First-principles data

Task: estimate the rev-vdW-DF2 result for an ordered monolayer of the thiol C10H5F17S (R-SH → RS* + ½ H2, R = 1H,1H,2H,2H-perfluorodecyl) on (0001) face of bare ruthenium (coverage 2.27 molecules nm⁻², 1 per surface cell) (remark: this kind of calculation missed its lab check).
Answer: monolayer height, measured from the uncoated surface's highest atom to the molecules' highest atom with H omitted 10.7 Å